Calculated properties

Q: What does HSE06 hybrid DFT give for F6 In1 Mn1 Mo1 (space group #163)?
A: The sizes of the largest moments within atomic spheres (Mn) is 4.30 μB and the sizes of the largest moments within atomic spheres (Mo) is 1.77 μB.